{"compound": "C₅H₄", "space_group": "P2₁/m, no. 11", "method": "r2SCAN+rVV10", "bulk modulus [GPa]": 55}
{"compound": "Ba2La2NiAs4", "space_group": "P21/c", "method": "r²SCAN", "volume [Å³/atom]": 29.6}